{"compound": "Cd4SiSe6", "space_group": "Cc", "method": "r2SCAN+rVV10", "electron mass (along b) [m_e]": 0.17, "electron mass (across that direction) [m_e]": 0.16}
{"compound": "C20H28N2O4", "space_group": "P-1", "method": "r2SCAN+rVV10", "electron mass (at 4° from b) [m_e]": 0.92, "electron mass (at 5° from the normal to the bc plane) [m_e]": 5.7, "electron mass (at 2° from the normal to the ab plane) [m_e]": 18}
{"compound": "Ag2Cd3P10", "space_group": "R3m", "method": "r2SCAN", "electron mass (in the ab plane) [m_e]": 0.29, "electron mass (along c) [m_e]": 0.24}
{"compound": "YHTe", "space_group": "P-6m2", "method": "r2SCAN", "electron mass (in the ab plane) [m_e]": 0.53, "electron mass (along c) [m_e]": 0.78}